Calculated properties

r2SCAN on HSE06 geometries predicts that a complex of an Al substitutional on Hf and a Cu interstitial defect in monoclinic hafnium oxide (space group P21/c, monoclinic) (charge +1, spin 1/2, about C1 symmetry, nucleus: O with 1 Cu at 1.92 Å and 3 Hf at 2.12 to 2.18 Å, 1.92 Å from the atom with the most spin) (remark: in a test radical the isotropic part was over 25% off the all-electron value) has an isotropic hyperfine interaction with the oxygen-17 nucleus of -31.4 MHz and an anisotropic part b of the ¹⁷O hyperfine interaction (A∥ = a_iso + 2b) of -15.7 MHz.
DD-PBE0 on HSE06 geometries gives a Re substitutional on Al in α-alumina (space group R-3c, rhombohedral) (charge +1, spin 3/2, about C3 symmetry, nucleus: O with 3 Al at 1.86 to 2.01 Å and 1 Re at 1.98 Å, 1.98 Å from the atom with the most spin, mean of 3 alike) an isotropic hyperfine interaction with the oxygen-17 nucleus of -1.92 MHz, an anisotropic part b of the ¹⁷O hyperfine interaction (A∥ = a_iso + 2b) of 3.25 MHz and a net spin within the atom's Voronoi cell of 0.126 electrons.